Compound & Space group & Case & Theory & Result \\
\hline
rhombohedral Ta$_{3}$Ru$_{4}$Zn & R$\bar{3}$m & - & DFT-r2SCAN & density of states within about 0.2 eV of the Fermi energy 0.523 states/eV per atom \\
monoclinic C$_{2}$H$_{6}$Zn & P2$_{1}$/c & - & HSE06+D3 & ρ$_{calc}$ 1.764 g/cm^3; average nearest-neighbour interatomic distance 1.187 angstrom; cell parameter a 7.268 angstrom; cell length b 7.168 angstrom; c-axis length 8.053 angstrom; interaxial angle β in the conventional cell 121.0 deg \\
Ag3TaSSe3 & R3m & -1% biaxial strain in the (11-20) plane & DFT-HSE06 & cell volume per atom 30 A^3/atom \\
tetragonal MnPtZn$_{2}$ & I4/mmm & at 3 GPa & DFT-r2SCAN & net spin moment 1.0 μB/atom \\